Simulation summary

B on the Si site at the Σ11 (113)[1-10] symmetric tilt grain boundary in fluorite CoSi2, one solute atom per 0.94 nm² / RPBE (remark: not checked against measurements) / segregation energy from a substitutional site in bulk CoSi2 (negative if bound) (most stable site): -1.06 eV